Simulation summary

PBEsol ΔSCF on r2SCAN+rVV10 geometries gives a surface Hf atom (bonded to 5 O; 1.6 Å below the adsorbate-free surface's top heavy atom) beside the adsorbed product of the step O-H* + (O)2Hf(NEtMe)2* → (O)3Hf(NEtMe)* + HNEtMe (earlier: Hf(NEtMe)4 binds at O-H and loses NEtMe as HNEtMe, then the grafted group loses NEtMe as HNEtMe to another O-H) on hydroxylated monoclinic HfO2(-111) surface (2.3 terminal OH/nm², 2.3 bridging OH/nm²) (0.76 nm⁻² coverage) (remark: its lab check passed, but had no case like this; its calibration, in a metal, may not carry over; the product may have lower forms; less sure for a transition metal in a compound) a core-level Hf 4f7/2 binding energy (from the vacuum level of the adsorbate-free surface, calibrated to one measured line) of 21.00 eV.